First-principles data

[r²SCAN] double perovskite IrCaBa2O6, +2.4% uniaxial deformation along [001] (remark: not the ground state): net magnetization = 0.00 μB/atom